At the r2SCAN level, polar orthorhombic (Pca21) HfO2 ((111) film, +3% biaxial strain, single domain, axis 1 = long axis, axis 3 ∥ P (fluorite reference)) (remark: not checked against measurements) shows an effective d33 of a film clamped by its substrate, along the film normal of -0.69 pm/V.